Calculated properties

## tetragonal InNi2La2 (#127), neutral V_In, 30-atom host supercell, chemical potentials taken from the elemental phases
MACE-MPA-0 (machine-learned potential) results
formation energy: 1.6 eV

## orthorhombic CuAu (100) (#59), d_slab = 8.4 Å
MS2 results
remark: doubtful: it includes the strain energy of another functional's geometry
surface energy: 1.6 J/m2

## C15 Rh2Ca, neutral O_i, supercell of 24 atoms, under calcium-rich conditions
MS2 results
remark: doubtful: it includes the strain energy of another functional's geometry
formation energy: -1.6 eV

## w-BN (11-20) (#186), d_slab = 7.6 Å
revPBE results
electron affinity: 2.5 eV
experiment: BN (cubic, F-43m): electron affinity -0.3 eV

## trigonal AlGaN2 (11-20) (#156), d_slab = 4.8 Å
LDA results
ionization potential: 5.7 eV

## alpha-Si3N4, O_N (site 4 of 4), 1/16 substitution
PBEsol results
remark: doubtful: it includes the strain energy of another functional's geometry
substitution energy: 1.3 eV

## monoclinic SnTaSe2S2 (#6)
PBE+D3(BJ) results
volume: 23 Å³/atom

## monoclinic Si2CGe (#8), neutral V_C, +2% biaxial strain in the (10-10) plane of the ordered structure, 32-atom supercell
PBE results
density of states within about 0.4 eV of the Fermi level: 0.172 states/eV per atom

## Cs4Si2As3P (Cm)
PBE+D3(BJ) results
remark: doubtful: it includes the strain energy of another functional's geometry
energy of mixing from Cs2SiP2 and Cs2SiAs2 in the Ibam structure: 1.173 meV/atom

## triclinic Sn2Hf2Se3S5 (#1), N_S (site 1 of 5), 1/10 substitution
PBE results
remark: doubtful
net spin moment of the cell: 0.260 μB
largest spin moment on one atom: 0.090 μB

## TlAlBr4 (C2/m), sheet, 1 layer
rev-vdW-DF2 results
electron effective mass: 0.57 m_e

## CdHg4Se5 (I-4m2), (100) surface, 8.9 Å film
PBE results
mean distance to the nearest neighbour: 2.629 Å
distance between the film's outermost nuclei: 7.125 Å
shortest distance between two atoms: 2.620 Å